First-principles data

Q: What does LAK on r2SCAN geometries give for an O atom (bonded to 2 Ga and 1 Zn; 2.74 Å from the defect) at an O vacancy holding one H (charge +1; as H on metal; the missing O was bonded to 2 In and 1 Ga; nearest metals Ga at 1.9 Å, In at 2.1 Å, In at 2.5 Å, Ga at 3.3 Å and In at 3.7 Å) in amorphous InGaZnO4 of low density (4.75 g/cm³) (remark: such values missed their lab check; a learned potential made the glass)?
A: The quadrupole coupling C_Q of ¹⁷O is 5.01 MHz.